DFT results

When cubic Pb6HfO8 (No. 225) is calculated with SevenNet-0 (machine-learned potential), the B_0 is 80 GPa.
When monoclinic Nb2TaMo2W4 (No. 12) is calculated with PET-OMat-S (machine-learned potential), the B_0 is 246 GPa.
When Cd3Zn2SeTe4 (R3m) is calculated with PBEsol, the B_0 is 46 GPa.
When orthorhombic HfPt3Pd4 (No. 71) is calculated with SevenNet-l3i5 (machine-learned potential), the B_0 is 207 GPa.
We ran PET-MAD-S 1.6 (machine-learned potential) on trigonal Y2ScN3 (No. 164) and found that its B_0 is 156 GPa.
When monoclinic Fe4Pt3Pd2 (No. 12) is calculated with EAM (force field), the B_0 is 216 GPa.
We ran PET-OMat-S (machine-learned potential) on rhombohedral Cs3Rb2CuBi2 (No. 166) and found that its B_0 is 11 GPa.
When trigonal InAl3N2As2 (No. 156) is calculated with PBEsol, the B_0 is 98 GPa.